Q: What does DFT (r2SCAN) give for HfAgAu (space group I4mm)?
A: The interband ε2 (3 eV) is 12 and the interband ε2 (5 eV) is 11.

Q: What does DFT (r2SCAN) give for Au14InSn (space group P4/mmm)?
A: The electrons per atom (filled shells, Sn 5s) is 1.7, the band centre from the Fermi level (filled shells, Sn 5s) is -7.46 eV, the electrons per atom (filled shells, Sn 5p) is 2.8 and the band centre from the Fermi level (filled shells, Sn 5p) is -4.39 eV.

Task: estimate the r2SCAN+U result for KNa2CoO4 (space group I-42m).
Answer: electron density of states mass 13 m_e, effective density of conduction states at 300 K 1.1e+21 per cm³, distance to the next conduction band of its spin 0.00 eV, hole mass 13 m_e, hole density of states mass 21 m_e and effective density of valence states at 300 K 2.3e+21 per cm³

Task: estimate the DFT (r2SCAN) result for Ti4Ta2Mo (space group P-1).
Answer: volume 17.1 Å³/atom

Task: estimate the DFT (r2SCAN) result for hexagonal BaVSe3.
Answer: field gradient Vzz (Ba) 5.39 ×10²¹ V/m², field gradient's asymmetry (Ba) 0.00, quadrupole coupling size (Ba) 30.7 MHz, highest NQR line (Ba) 15.4 MHz, field gradient Vzz (V) 0.38 ×10²¹ V/m² and field gradient's asymmetry (V) 0.00

Task: estimate the DFT (r2SCAN) result for the 99Ru Mössbauer spectrum of Y3Ru2Ga3 (space group Cmcm).
Answer: isomer shift against Ru metal (Ru) -0.30 mm/s, quadrupole coupling (Ru) 0.38 mm/s, field gradient Vzz (Ru) 4.94 ×10²¹ V/m² and field gradient's asymmetry (Ru) 0.12

Task: estimate the DFT (r2SCAN) result for lanthanum orthotellurate (space group P2_12_12_1).
Answer: mean electron mass 0.75 m_e

Q: What does DFT (r2SCAN) give for La4Rh2Pd5 (space group P2/m) (remark: metallic, and in good metals electrons carry most of the heat)?
A: The bulk over shear modulus is 4.24, the longitudinal sound speed is 3.77 km/s, the transverse sound speed is 1.60 km/s, the mean sound speed is 1.80 km/s, the Debye temperature is 192 K and the minimum lattice thermal conductivity is 0.49 W/(m K).